Calculated properties

At the PET-OMAD-S (machine-learned potential) level, CdHgS2 (space group P3m1) (+1.5% biaxial strain in the (0001) plane) shows a volume of 25.4 Å³/atom.

According to DFT-r2SCAN, Ge3C (space group P-4m2, tetragonal) has an elastic constant C33 of 199.7 GPa, an elastic constant C44 of 93.38 GPa, a Vickers hardness (empirical estimate) of 11.45 GPa, a longitudinal speed of sound in a polycrystal of 6.046 km/s, a transverse speed of sound in a polycrystal of 3.670 km/s and an elastic Debye temperature of 470.0 K.